Calculated properties

* SrZrO3 in P4mm: GGA-PBE conduction-band effective mass 0.59 m₀